Ti2TaAlC2 (space group P-3m1), Cd substituting for Al, 25% Cd | DFT (r2SCAN) | density of states within about 0.4 eV of the Fermi energy: 0.357 states/eV per atom
monoclinic In4 La1 Pd1 (space group P2₁/m), cadmium on the indium site (6-fold site), 1 in 16 | hybrid DFT (HSE06) | density of states within about 0.4 eV of the Fermi energy: 0.289 states/eV per atom
rhombohedral La6 Nb1 O12 (space group R3̄) | hybrid DFT (HSE06) | density of states within about 0.4 eV of the Fermi energy: 0.714 states/eV per atom
trigonal barium disilicide (space group P3̄m1) | DFT-LDA | density of states within about 0.4 eV of the Fermi energy: 0.331 states/eV per atom